Simulation summary

compound & system & functional & remark & result \\
\hline
Si(111) with each topmost Si atom capped by a single H & band of the Si-H stretch of SiH bonded to three Si (3 modes per cell) at the reacting site after the step Si-H* + MoO2Cl2 → Si-MoO2Cl* + HCl, 1.2 nm² cell & r²SCAN+rVV10 & not checked against measurements; this method's intensities are noisy on Si and Ge, and weak ones by twofold or more; the product may have lower forms & IR intensity per cell with the field normal to the surface 14 km/mol \\
SiO2(101) (α-cristobalite, 4.9 single silanols/nm²) & band of the umbrella of CH3 bonded to Si (mixed with the rock of CH3 bonded to N; 2 modes per cell) at the reacting site after the step O-H* + SiMe2(NMe2)2 → O-SiMe2(NMe2)* + HNMe2, 1.6 nm² cell & DFT-PBEsol & not checked against measurements; the product may have lower forms; rough, from few k-points & in-plane IR intensity per cell (x + y) 65 km/mol \\